Calculated properties

- InAl3P4 (space group P-43m), Cd on Al's site, an ordered alloy: DD-RSH-CAM (remark: a charge may not be stable; this method missed its lab check) E(+1/0) - E$_{VBM}$ 0.24 eV, E$_{CBM}$ - E(+1/0) 2.31 eV, E(0/-1) - E$_{VBM}$ 0.43 eV, E$_{CBM}$ - E(0/-1) 2.12 eV
- Pca2₁ Hf$_{0.5}$Zr$_{0.5}$O$_{2}$ with La on 6.25% and Ta on 6.25% of the cation sites, (001) film with ε$_{xx}$ = ε$_{yy}$ = 0% in the film plane, one Hf$_{14}$Zr$_{14}$La$_{2}$Ta$_{2}$O$_{64}$ SQS supercell, all polar units switched together via the tetragonal phase: r2SCAN+rVV10 (remark: this method missed its lab check; probably an upper bound; real films switch at far lower fields) theoretical intrinsic coercivity from the steepest slope of the polarization-reversal path, forward 10.7 MV/cm, backward intrinsic coercive field (maximum-slope estimate from the switching path) 10.7 MV/cm
- W (wolfram) (space group Pm$\bar{3}$n, cubic), vacancy-trapped bromine, minimum-energy site among the crystallographically distinct W positions: r²SCAN (remark: not checked against measurements) log₁₀ c$_{v}$ for 50% Br trapping at 100 °C (c$_{v}$ in vacancies per host atom) -106.8, log₁₀ c$_{v}$ for 50% Br trapping at 400 °C (c$_{v}$ in vacancies per host atom) -59.5, log₁₀ c$_{v}$ for 50% Br trapping at 800 °C (c$_{v}$ in vacancies per host atom) -37.6
- decomposition of adsorbed CHC to adsorbed C2 and adsorbed H on silicon-terminated NbSi$_{2}$(10$\bar{1}$2) with 11.7 preadsorbed silicon atoms per square nanometer, 1.53 nm² surface supercell: optB88-vdW//rev-vdW-DF2 (remark: the same calculation in rev-vdW-DF2 missed its lab check on clean surfaces' barriers; the layer has a lower arrangement that the search missed; the barrier may be too high, as the path starts above the reactants' lowest state; the surface itself rearranges; a lower path, on which other bonds change too, may exist) transition-state destabilisation relative to the clean surface, both energies referenced to the gas (positive = less stable) 1.20 eV
- Ir(111) (clean), band of the rock of CH3 bonded to N (the highest in wavenumber of 3 such; one mode per cell) at the reacting site after the step SiMe3* → SiMe2* + Me* (earlier: SiMe3(NMe2) dissociates at its bond to NMe2), 1.0 nm² supercell: GGA-PBEsol (remark: such values missed their lab check in r2SCAN+rVV10; the product may have lower forms) harmonic frequency ω 1142 1/cm
- polar orthorhombic (Pca21) HfO2 with Ti on 6.25% of the cation sites, (001) film at +2% biaxial strain, one quasi-random Hf30Ti2O64 cell, uniform polarization reversal with oxygen crossing the cation planes, through Pbcm: r2SCAN+rVV10 (remark: not checked against measurements) transition-state energy for polarization switching, relative to the initial polar state 166.6 meV per formula unit, reaction energy of polarization switching, E$_{final}$ − E$_{initial}$, without dopant rearrangement 0.1 meV per formula unit, switched charge density along c divided by two (P$_{s}$) 74.5 μC/cm2
- bilayer of a-HfO$_{2}$ on top of a-InGaZnO$_{4}$, O atom (bonded to 1 H at 0.97 Å, 2 Zn at 1.96 to 2.05 Å and 1 Ga at 2.09 Å; bonded to the added H; 1.1 Å into the amorphous InGaZnO4 from the interface) at interstitial H (charge +1; 1.0 Å into the amorphous InGaZnO4 from the interface) in a stack: HSE06 ΔSCF (remark: atoms' shifts narrowly missed their lab check; one small model of the interface) O 1s XPS peak shift toward higher binding energy from the average position inside the amorphous InGaZnO$_{4}$ before the defect is introduced 1.91 eV
- α-cristobalite SiO$_{2}$(101) at 4.9 NH$_{2}$/nm², etch step (*O)SiF3 + HF(g) → *OH + SiF4(g) (HF breaking the last Si-O back bond; once the site has reacted with 2 HF), 1.63 nm² supercell: r2SCAN+rVV10 (remark: not checked against measurements; the surface is metastable, as it has a lower form) energy of adsorption before reaction (negative = favourable) -0.81 eV, reaction energy ΔE$_{r}$ (free reactants → free products) 0.16 eV, rxn energy (sep. reactants → sep. products, best site found) -0.06 eV, final-state energy relative to the separated reactants (products still adsorbed) -0.34 eV
- thermal ALD of RhAl on Al/Rh-terminated RhAl(110) from Rh(CH2CHCH2)3, then AlH(CH3)2, doses: 10 Pa for 2 s then 100 Pa for 10 s, with 5 s purges: a mean-field microkinetic model on optB88-vdW//rev-vdW-DF2 (worse than guessing on published processes) (remark: this model missed its lab check; the model has no sink for the precursor's carbon, so any that stays limits growth; the cycles deposit an excess of the co-reactant's metal, with solid C favoured; the co-reactant alone keeps depositing its own metal) net Al atom uptake per ALD cycle at 300 °C 12 atoms/nm²
- HfZrO$_{4}$ (hafnium zirconate) (space group Pc, monoclinic), Al$_\text{Zr}$-Si$_\text{Hf}$ complex, polar orthorhombic phase, Hf and Zr in alternate (001) planes, charge 0, spin 1/2, about C1 symmetry, nucleus: Zr with 7 O at 2.03 to 2.33 Å, 3.58 Å from the atom with the most spin: DD-PBE0 on HSE06 geometries (remark: a lower, rearranged state exists; the isotropic part is numerically unsure by about 3 MHz; the isotropic part lacks core polarization) ⁹¹Zr isotropic hyperfine coupling constant 2.85 MHz
- reaction Co(iPr-amd)2(g) + 2 SiH4(g) → CoSi2(s) + 2 HiPr-amd(g) + 3 H2(g), HiPr-amd: N,N'-diisopropylacetamidine, iPr-amd: N,N'-diisopropylacetamidinate: ωB97M-V with measured sublimation enthalpies and rev-vdW-DF2's formation energy of the solid (remark: this method missed its lab check) ΔH$_{r}$ at 298 K -2.95 eV
- TiN(111), with a full layer of O in the places of the next N, and H on one O in three, C atom (bonded to 2 F, and to O and Ti of the surface) of intact adsorbed CF2, coverage 1.08 per nm²: r2SCAN ΔSCF on r2SCAN+rVV10 geometries (remark: not checked against measurements; an idealized termination; at best metastable, as a reacted form is lower) E$_{B}$(C 1s) + Φ(adsorbate-free surface) − E$_{B}$(C 1s of C bonded to 2 F in gas-phase CF$_{2}$) -5.90 eV, initial-state C 1s binding energy shift (vs. C bound to 2 F in gaseous CF$_{2}$, work function of the adsorbate-free surface added) -1.19 eV, final-state (FS) term of the C 1s CLS (ref. C bound to 2 F in CF$_{2}$ gas, adsorbate-free surface WF added) -4.71 eV
- Si(110) whose top-layer Si atoms each carry one F, etch step F(g) → F (on its neighbour Si), with the surface's Si-Si parted (the first reaction of F• near the Si-Si chain bond of (*Si)(*SiF)2SiF), surface unit cell of 1.25 nm²: r2SCAN+rVV10 equilibrium length of the newly formed Si-F bond in the optimized product structure 1.59 Å
- H$_{12}$Si$_{108}$ model of a-Si:H with 10% H, reaction Si-H + CH3OH → Si-OCH3 + H2 of one molecule with one Si-H bond, mean of representative bonds, n = 3: r2SCAN+rVV10 (remark: barely checked against measurements; a learned potential made the glass; some cells of the glass have a lower form; probably about 0.2 eV too low, to judge by coupled cluster on molecules) E$_{TS}$ (vs. free gas + empty glass) 2.05 eV
- VN (vanadium(III) nitride) (space group P$\bar{6}$m2, hexagonal), Re diffusing by the vacancy mechanism, V-site substitutional–vacancy pair, vacancy also on the V site: RPBE on r2SCAN geometries (remark: not checked against measurements; activation energies built on it missed their lab check) E$_{m}$ along [001] 2.80 eV, upper bound on the 3D migration barrier 4.18 eV, highest transition-state energy among the impurity hops, referenced to the ground-state impurity–vacancy complex 2.80 eV
- wurtzite aluminium nitride (space group P6$_{3}$mc, hexagonal), Ge$_\text{Al}$-V$_\text{N}$ complex, charge +1, spin 1/2, about Cs symmetry, nucleus: N with 4 Al at 1.86 to 1.92 Å, 4.36 Å from the atom with the most spin, mean of 2 alike: r2SCAN on HSE06 geometries e²Qq/h (¹⁴N) 0.40 MHz, N↑ − N↓ in the atom's Voronoi cell 0.027 electrons
- hmds⁺ (rearranged) + SnF + 2 e⁻ dissociative-ionization channel of e⁻ + SnF(hmds) in the gas phase, hmds: bis(trimethylsilyl)amido: ωB97M-V//ωB97X-D3(BJ) (remark: not checked against measurements) thermochemical reaction threshold ΔE(0 K) 9.13 eV
- non-crystalline Al$_{2}$SiO$_{5}$, reaction Si-O + H2 → Si-H + H-O of one molecule with one Si-O bond, mean of representative bonds, n = 3: rev-vdW-DF2 on r2SCAN+rVV10 geometries (remark: the same calculation in r2SCAN+rVV10 missed its lab check on reaction energies; a learned potential made the glass; the search is unsure in glasses with a metal; at some sites the attacked bond doesn't fully break) reaction energy relative to the gas-phase molecule and the pristine glass (negative = exothermic) 1.44 eV
- amorphous Ti$_{37}$Al$_{27}$C$_{36}$ with one added Ta atom, starting positions at the largest voids, after relaxation, mean over sites: PBEsol on r2SCAN geometries (remark: not checked against measurements; a learned potential made the glass) formation energy in the Ta-rich limit (bulk Ta reference) -0.10 eV
- non-crystalline SiOₓ of composition x = 1.5 (Si$_{44}$O$_{66}$ cell), reaction Si-O + HCl → Si-Cl + H-O of one molecule with one Si-O bond, mean of representative bonds, n = 2: PBE0-D3(BJ) on r2SCAN+rVV10 geometries (remark: barely checked against measurements; the glass is a bond-switching model; probably about 0.2 eV too low, to judge by coupled cluster on molecules; at some sites the attacked bond doesn't fully break) E$_{TS}$ (vs. free gas + empty glass) 1.42 eV, activation energy relative to the molecule's lowest-energy state next to the bond 1.39 eV
- wurtzite gallium mononitride, As$_\text{N}$-B$_\text{Ga}$ complex, charge +1, spin 1/2, about Cs symmetry, nucleus: As with 1 B at 2.22 Å and 3 Ga at 2.30 to 2.31 Å, part of the defect and with the most spin: HSE C$_{Q}$(⁷⁵As) 241 MHz, electric field gradient asymmetry parameter 0.03, N↑ − N↓ in the atom's Voronoi cell 0.377 electrons, s-projected spin magnetization within the atom's PAW sphere 0.010 electrons, site-projected net spin of p character (PAW sphere) 0.245 electrons, integrated d spin density inside the atomic PAW sphere 0.001 electrons
- the gas-phase abstraction ZrF4 + GeH3 → ZrF3 + GeH3F: CCSD(T)//ωB97X-D3(BJ) (remark: the same calculation in ωB97M-V missed its lab check on activation energies; the saddle lies below the separated products; its basis overbinds saddles with such heavy atoms, so the barrier is probably too low) enthalpy barrier at 298 K with respect to the free reactants on the doublet potential energy surface 86.8 kJ/mol
- rutile SnO2 (space group P42/mnm), Ta on Sn's site next to Zn on Sn's site, charge +1, spin 1, about C1 symmetry, nucleus: O with 2 Sn at 2.19 to 2.21 Å and 1 Zn at 2.22 Å, 2.88 Å from the atom with the most spin: HSE ¹⁷O isotropic hyperfine coupling constant -25.3 MHz, electron–nuclear dipolar coupling constant T for ¹⁷O (A∥ = A$_{iso}$ + 2T) -66.7 MHz, ¹⁷O quadrupolar coupling constant C$_{Q}$ -13.7 MHz, electric field gradient asymmetry parameter 0.06, N↑ − N↓ in the atom's Voronoi cell 0.930 electrons, s-projected spin magnetization within the atom's PAW sphere 0.013 electrons
- a shorted capacitor of polar (Pca21) Hf0.5Zr0.5O2 (111) between Ru(0001) electrodes, 6 cation planes thick, ordered alloy, hcp Ru strained to fit the film, abrupt single-domain model, polarization counted from cubic fluorite, with Pt in place of the metal of the electrode's first plane at its top interface, polarized away from the top interface: TASK on r2SCAN+rVV10 geometries (remark: the same calculation in HSE06 missed its lab check) conduction-band offset from the electrode Fermi level (P away from the interface) 2.78 eV, Schottky barrier for electrons Φ$_{Bn}$ (P toward the contact) 2.43 eV, hole injection barrier at the electrode from which the polarization points away 2.54 eV, hole barrier Φ$_{h}$ at the interface with positive bound polarization charge 2.88 eV